First-principles data

According to r2SCAN ΔSCF, a vacancy of O in wurtzite BeO [P63mc] (charge -2, atom: Be with 3 O at 1.72 to 2.24 Å and 3 Be at 2.03 to 2.23 Å, 1.2 Å from the defect) (remark: such values missed their lab check, which had only other elements) has a Be 1s XPS chemical shift relative to the defect-free host of -2.98 eV, an initial-state contribution to the Be 1s core-level shift relative to the perfect crystal of -1.57 eV and a final-state contribution to the Be 1s core-level shift relative to the perfect crystal of -1.41 eV.